Simulation summary

Crystal; Symmetry; System; Method; Result
WTi; No. 221; neutral titanium on the tungsten site (Ti_W), 32-atom cell, Ti-rich; MACE-MPA-0 (machine-learned potential); ΔE_f 0.1 eV
Al6TaTi; No. 123; -; DFT-r2SCAN; "lattice constant a 3.823 Å; cell length c 8.554 Å"